DFT results

B2 NiGa [Pm-3m] (wavelength: 633, thickness: 10) was studied in r2SCAN meta-GGA, where its yellowness b* equals -2, its chroma C* equals 7, its share of sunlight that a flat surface absorbs equals 39 %, its transmittance of daylight through a film 10 nm thick equals 34 %, its width of the hyperbolic range of photon energy equals 0.00 eV and its contrast of the reflectance between polarisations at 633 nm equals 0 points.
Within r2SCAN meta-GGA, NpB4 [P4/mbm] (wavelength: 350, thickness: 10) is found to have a yellowness b* of 4, a chroma C* of 4, a share of sunlight that a flat surface absorbs of 52 %, a transmittance of daylight through a film 10 nm thick of 32 %, a width of the hyperbolic range of photon energy of 0.00 eV and a contrast of the reflectance between polarisations at 350 nm of 2 points.
A15 Nb3Sb (wavelength: 633, thickness: 10) was studied in DFT (PBEsol), where its yellowness b* equals 2, its chroma C* equals 3, its share of sunlight that a flat surface absorbs equals 39 %, its transmittance of daylight through a film 10 nm thick equals 13 %, its width of the hyperbolic range of photon energy equals 0.00 eV and its contrast of the reflectance between polarisations at 633 nm equals 0 points.